First-principles data

When ordered Hf₀.₅Zr₀.₅O₂ [Pmn2₁] is calculated with r²SCAN, the ΔEf is -3.76 eV/atom. When Mg₅Pt₃ [I4/mcm] is calculated with r2SCAN+SOC (remark: doubtful: it includes the strain energy of another functional's geometry), the ΔEf is -0.70 eV/atom. When ordered Ge₀.₅Si₀.₅O₂ [I4₁md] is calculated with PBEsol, the ΔEf is -2.28 eV/atom. When SrCa4Ag2 [P21/m] is calculated with PBEsol, the ΔEf is -0.17 eV/atom. We ran HSE06 on Al₃C₃Hf₄Ti₂ [C2/c] and found that its ΔEf is -0.80 eV/atom. We ran r²SCAN on ordered Na₂Al₀.₅Ga₀.₅F₅ [C2/m] and found that its ΔEf is -3.25 eV/atom. When TaV₂ Laves phase [Fd-3m] is calculated with PBEsol, the ΔEf is -0.11 eV/atom. When MnNi₅ [P-62m] is calculated with PET-OMat-S (machine-learned potential), the ΔEf is -0.05 eV/atom. When an ultrathin sheet of GeSeTe₃Zr [Cmc2₁] (1 layer) is calculated with rVV10, the ΔEf is -0.47 eV/atom. We ran r²SCAN on BrCl₃Cs₂Mg [Immm] and found that its ΔEf is -2.20 eV/atom. We ran AM05 on Cd₆MgSeTe₆ [R3m] (remark: doubtful: it includes the strain energy of another functional's geometry) and found that its ΔEf is -0.50 eV/atom. We ran PET-OMat-S (machine-learned potential) on ordered In₀.₈Al₀.₂Sb [I-4m2] and found that its ΔEf is -0.11 eV/atom.